Simulation summary

Crystal  Symmetry  Method  Net moment [μB/atom]
In2ScLa3  Ibam  r²SCAN  0.37
Ga2MnSc3  Cmmm  r²SCAN  0.49
LiTl4Ni4O12  P1  r2SCAN+U  0.24
CsBa2NpI8  P2/m  r2SCAN+U  0.33
TaFeIrAl  F-43m  r²SCAN  0.00
Pt8Pd2V  C2/m  r²SCAN  0.00
Cd3KCs4F12  Im-3m  r²SCAN  0.05
Ta2FeRuAs2  Pm  r²SCAN  0.00